First-principles data

Compound & Symmetry & Functional & Result \\
\hline
elpasolite AlF6K2Li & #225 & DFT-PBE & formation energy per atom -3.19 eV/atom \\
K3NiO5Si & #2 & DFT-r2SCAN & maximum local magnetic moment 0.68 Bohr magnetons \\
Fe2Si (diiron silicide) & #63 & DFT-r2SCAN & magnetization M 1.51 Bohr magnetons per atom \\
CsFe2RbTe4 & #13 & r²SCAN+rVV10 & maximum local magnetic moment 3.35 Bohr magnetons; μ_0M_s 0.00 T; min(E_non-FM) − EFM -383 meV per magnetic atom \\